Simulation summary

We ran hybrid DFT (HSE06) on VB₃ (R3̄m) and found that its lowest zone-center optical phonon frequency (negative if imaginary) is 272.1 1/cm.
We ran DFT-PBEsol on Mg₂ScPd₃ (P4/mmm) and found that its density of states N(E) averaged over approximately E_F ± 0.2 eV is 0.468 states/eV per atom, its elastic stiffness coefficient c11 is 115.9 GPa, its elastic stiffness coefficient c12 is 100.8 GPa, its elastic stiffness coefficient c13 is 114.2 GPa, its elastic stiffness coefficient c33 is 84.69 GPa and its elastic stiffness coefficient c44 is 51.37 GPa.
When Ag₂CuAl (P4/mmm) is calculated with DFT (r2SCAN), the density of states N(E) averaged over approximately E_F ± 0.4 eV is 0.277 states/eV per atom and the ω_max(Γ) of the simulation cell is 263.1 1/cm.
We ran DFT (r2SCAN) on CaMnF₆ (R3̄) (+1.5% biaxial strain in the (0001) plane) and found that its max. atomic spin moment m_s is 2.568 Bohr magnetons, its strain energy is 0.303 meV/atom and its mean biaxial stress (tension positive) is 0.216 GPa.
We ran r2SCAN+D3(BJ)-ATM on Cs₂Li₂Cd₂Te₃Se (C2) and found that its E_f is -1.11 eV/atom.
When MgIn₂SnAs₄ (I4̄2m) (at 2 GPa) is calculated with DFT (r2SCAN) (remark: without LO-TO splitting), the highest-frequency Γ mode without LO–TO splitting is 306 1/cm.
We ran hybrid DFT (HSE06) on ZrIn3 (I4/mmm) (+1.2% biaxial strain in the (001) plane) (remark: without LO-TO splitting) and found that its highest-frequency Γ mode without LO–TO splitting is 175 1/cm.
When Ca₄Mg₄SeSTe₆ (Pm) is calculated with DFT (LDA) (remark: doubtful: it includes the strain energy of another functional's geometry), the ΔH_mix relative to Mg₈SeSTe₆ (Pm) and Ca₈SeSTe₆ (Pm) is 37.11 meV/atom.
When Ca₂PtGaO₆ (R3̄) is calculated with MACE-MPA-0 (machine-learned potential) (remark: without LO-TO splitting), the highest-frequency Γ mode without LO–TO splitting is 646 1/cm.
We ran r2SCAN+SOC on Pb₃Si (Pmma) and found that its E_f is 0.30 eV/atom.
We ran N12 on NaTlS (P3m1) and found that its lowest zone-center optical phonon frequency (negative if imaginary) is 93.56 1/cm, its mean clamped-ion dielectric constant is 6.071, its mean long-wavelength refractive index is 2.464 and its optical anisotropy Δn (n_e − n_o) is -0.159.
When RbPbTlBr6 (P312) (+1.5% biaxial strain in the (11-20) plane) is calculated with r2SCAN+rVV10, the computed energy band gap is 1.57 eV.